Computed values

DFT-r2SCAN run on CaAuZn2Al intermetallic in Imm2, no. 44 finished: mean Ca Bader volume = 14.2 Å^3, mean Au Bader volume = 31.3 Å^3, mean Zn Bader volume = 19.4 Å^3, mean Al Bader volume = 12.6 Å^3
DFT-r2SCAN run on SrAgGa2Al in I-4m2 finished: mean Sr Bader volume = 19.1 Å^3, mean Ag Bader volume = 23.3 Å^3, mean Ga Bader volume = 24.4 Å^3, mean Al Bader volume = 14.4 Å^3